Calculated properties

## Ti6GaC (R-3), (11-20) surface plane
r²SCAN results
work function: 3.46 eV

## C14 HfAl2 (P63/mmc), (11-20) surface
r²SCAN results
work function: 4.31 eV

## Sc5Te8 (C2/m), (20-1) surface
r²SCAN results
work function: 4.57 eV

## TbNi2B2C (I4/mmm), (110) surface plane, spin polarization neglected
r²SCAN results
work function: 3.72 eV